HSE06-D3(BJ)//r2SCAN+rVV10 run on α-cristobalite SiO2(101) with 4.9 single silanols per nm², reaction O-Si(nPr)Cl2* + H → O-SiCl2* + C3H8 (ligand's removal by a hydrogen atom; following O-H* + Si(nPr)Cl3 → O-Si(nPr)Cl2* + HCl; the grafted Si is bonded to one O of the surface), 1.63 nm² cell (remark: not checked against measurements) finished: Ea from the adsorbed state = 1.12 eV, ΔETS with reactants at infinite separation as reference = 1.14 eV, activation energy of the reverse reaction starting from an intermediate = 1.80 eV, energetic span δE, max(Ej − Ei) with state j after state i, desorption included = 1.14 eV
rev-vdW-DF2//r2SCAN+rVV10 run on Si(100)(2×1) with two Cl atoms per dimer (one on each Si), etch step Cl2(g) → Cl (on the site's neighbour Si) + Cl (on the site's own Si), with the surface's Si-Si parted (the first reaction of Cl2 near the Si-O back bond of (*O)(*Si)(*SiCl)SiCl; O inserted in one of its back bonds), simulation box with 1.18 nm² in-plane area (remark: r2SCAN+rVV10 missed its lab check on barriers; another bond may react more easily) finished: Ea (from the adsorbed state) = 0.46 eV, saddle-point energy relative to the separated-reactant asymptote = 0.25 eV, reverse activation energy = 2.45 eV, overall barrier height (largest energy of any state relative to any preceding state) = 0.46 eV